Simulation summary

Q: What does r2SCAN+rVV10 give for a (110) slab of tetragonal Hg1 Mg2 Se4 Zn1 (I-42m, tetragonal) (remark: from the mean of two faces 0.4 eV apart)?
A: The semilocal electron affinity is 4.56 eV and the semilocal ionisation energy is 6.18 eV.

Q: What does r2SCAN give for a (100) slab of neodymium orthoferrite (NdFeO3) (remark: 4f levels left out)?
A: The semilocal electron affinity is 3.92 eV and the semilocal ionisation energy is 5.61 eV.

Q: What does r2SCAN+rVV10 give for a (001) slab of tetragonal barium tungstate?
A: The semilocal electron affinity is 2.02 eV and the semilocal ionisation energy is 7.33 eV.

Task: estimate the r2SCAN+rVV10 result for a (110) slab of cubic ordered Mg0.25Cd0.75S (P-43m, cubic).
Answer: semilocal electron affinity 4.31 eV and semilocal ionisation energy 6.48 eV

Q: What does r2SCAN+rVV10 give for the (100) surface of zircon-type ScVO4 (I41/amd)?
A: The semilocal electron affinity is 5.22 eV and the semilocal ionisation energy is 8.24 eV.

Task: estimate the r2SCAN result for a (110) slab of tetragonal N11 Si6 Y3 (P4bm, tetragonal) (remark: a learned potential puts a cut that couldn't be used 0.46 J/m² lower).
Answer: semilocal electron affinity 0.36 eV and semilocal ionisation energy 3.89 eV

Task: estimate the r2SCAN+rVV10 result for a (011) slab of orthorhombic lithium cyanide (LiCN) (Pnma, orthorhombic) (remark: about 0.3 eV more on a face of like energy).
Answer: semilocal electron affinity 2.10 eV and semilocal ionisation energy 7.67 eV

Q: What does r2SCAN+U+rVV10 give for the (110) surface of MgSb2O6 (P42/mnm)?
A: The semilocal electron affinity is 6.24 eV and the semilocal ionisation energy is 8.41 eV.

Task: estimate the r2SCAN+rVV10 result for a (311) slab of cubic ordered Ge0.125Si0.875 (P-43m, cubic).
Answer: semilocal electron affinity 4.42 eV and semilocal ionisation energy 4.95 eV

Q: What does r2SCAN+rVV10 give for a (100) slab of spinel magnesium scandium sulfide?
A: The semilocal electron affinity is 4.04 eV and the semilocal ionisation energy is 6.00 eV.

Task: estimate the r2SCAN+rVV10 result for the (010) surface of MgHg2Se3 (Imm2).
Answer: semilocal electron affinity 5.59 eV and semilocal ionisation energy 6.08 eV

Q: What does r2SCAN+rVV10 give for a (11-20) slab of rhombohedral Cd1 In4 Sb4 Se1 (R3m, rhombohedral)?
A: The semilocal electron affinity is 4.45 eV and the semilocal ionisation energy is 4.64 eV.

Q: What does r2SCAN+rVV10 give for a (100) slab of zircon-type calcium chromate?
A: The semilocal electron affinity is 5.31 eV and the semilocal ionisation energy is 7.88 eV.

Q: What does r2SCAN+rVV10 give for a (100) slab of wurtzite-derived Mg2SbN3?
A: The semilocal electron affinity is 2.89 eV and the semilocal ionisation energy is 5.01 eV.

Q: What does r2SCAN+rVV10 give for a (100) slab of tetragonal As2 Cd1 O8 Zr1 (I-4m2, tetragonal)?
A: The semilocal electron affinity is 4.08 eV and the semilocal ionisation energy is 8.07 eV.

Task: estimate the r2SCAN+rVV10 result for a (110) slab of tetragonal Hg1 Sn1 Te4 Tl2 (I-42m, tetragonal) (remark: about 0.9 eV more on a face of like energy).
Answer: semilocal electron affinity 4.07 eV and semilocal ionisation energy 4.29 eV

Task: estimate the r2SCAN result for the (110) surface of high-temperature clinoenstatite (MgSiO3) (C2/c).
Answer: semilocal electron affinity 2.42 eV and semilocal ionisation energy 7.90 eV

Task: estimate the r2SCAN+rVV10 result for the (11-20) surface of Bi3ScS6 (R-3).
Answer: semilocal electron affinity 3.68 eV and semilocal ionisation energy 5.60 eV

Q: What does r2SCAN give for a (001) slab of triclinic Ca2 O9 Pb1 Si3 (P-1, triclinic)?
A: The semilocal electron affinity is 1.72 eV and the semilocal ionisation energy is 6.66 eV.

Task: estimate the r2SCAN+U result for the (100) surface of Mg3NiO4 (Pm-3m) (remark: from the mean of two faces 0.4 eV apart).
Answer: semilocal electron affinity 1.36 eV and semilocal ionisation energy 5.26 eV

Task: estimate the r2SCAN+rVV10 result for the (001) surface of Cu2CdSnTe4 (I-42m).
Answer: semilocal electron affinity 4.50 eV and semilocal ionisation energy 4.68 eV

Q: What does r2SCAN+rVV10 give for a (100) slab of tetragonal Be1 C1 N2 (I-4m2, tetragonal)?
A: The semilocal electron affinity is 2.24 eV and the semilocal ionisation energy is 6.31 eV.

Task: estimate the r2SCAN+rVV10 result for a (100) slab of tetragonal ordered Mg0.5Zn0.5Se (P-4m2, tetragonal) (remark: from the mean of two faces 0.5 eV apart).
Answer: semilocal electron affinity 3.82 eV and semilocal ionisation energy 6.24 eV

Task: estimate the r2SCAN+rVV10 result for the (20-1) surface of Ca4Al2Si2O11 (C2).
Answer: semilocal electron affinity 0.08 eV and semilocal ionisation energy 5.63 eV